According to VASP (PBEsol with hybrid band edges), a crystal of WS2 grown at anion share 0.45 and a temperature of 900 °C, with niobium doping of 10^20.4 per cm³ has a log10 p (cm^-3) of 19.84, a log10 dopant solubility [cm^-3] of 20.31 and a dopant supersaturation of 0.140 eV.